We ran HSE on AlCa6Zn (space group I4/mmm) and found that its electronic density of states near the Fermi level (within about 0.2 eV) is 0.588 states/eV per atom. We ran HSE on a (100)-oriented La3Pd surface (space group Pnma) (3.6 Å thick layer) and found that its electronic density of states near the Fermi level (within about 0.2 eV) is 1.509 states/eV per atom. When CoWP2 (space group P63/mmc) is calculated with DFT-LDA (remark: doubtful), the electronic density of states near the Fermi level (within about 0.2 eV) is 0.420 states/eV per atom. When Al8In (space group I4/mmm) is calculated with GGA-PBEsol, the electronic density of states near the Fermi level (within about 0.2 eV) is 0.430 states/eV per atom, the GH is 21.41 GPa, the VRH-averaged elastic modulus E is 58.59 GPa, the elastic stiffness coefficient c11 is 93.64 GPa, the elastic stiffness coefficient c12 is 60.01 GPa and the elastic stiffness coefficient c13 is 62.13 GPa. We ran optB88-vdW on a (010)-oriented As3BiPd4 surface (space group Imm2) (18.0 Å thick layer) and found that its electronic density of states near the Fermi level (within about 0.2 eV) is 0.523 states/eV per atom. We ran r²SCAN on a (110)-oriented PdPtScZr surface (space group F-43m) (9.3 Å thick layer) and found that its electronic density of states near the Fermi level (within about 0.2 eV) is 0.826 states/eV per atom. We ran r²SCAN on the (101) surface of Zr4AuGa (space group P4/mcc) (8.4 Å film) and found that its electronic density of states near the Fermi level (within about 0.2 eV) is 0.988 states/eV per atom. We ran HSE on the (11-20) surface of Be6NiZn (space group R-3m) (9.2 Å film) and found that its electronic density of states near the Fermi level (within about 0.2 eV) is 0.223 states/eV per atom. We ran HISS on a (10-10)-oriented GeNi4SiSr2 surface (space group P-3m1) (3.5 Å thick layer) (remark: doubtful) and found that its electronic density of states near the Fermi level (within about 0.2 eV) is 0.610 states/eV per atom. When the (110) surface of Fe2Ni5 (space group C2/c) (8.0 Å film) is calculated with HSE12s, the electronic density of states near the Fermi level (within about 0.2 eV) is 0.199 states/eV per atom, the spin polarization around the Fermi energy is -8.99 % and the largest atomic spin magnetic moment is 3.465 μB. When a (11-20)-oriented AgPdZr surface (space group P63/mmc) (9.4 Å thick layer) is calculated with SOGGA, the electronic density of states near the Fermi level (within about 0.2 eV) is 0.893 states/eV per atom. We ran HSE on the (111) surface of Nb2Ru6B (space group Fm-3m) (4.5 Å film) and found that its electronic density of states near the Fermi level (within about 0.2 eV) is 0.930 states/eV per atom.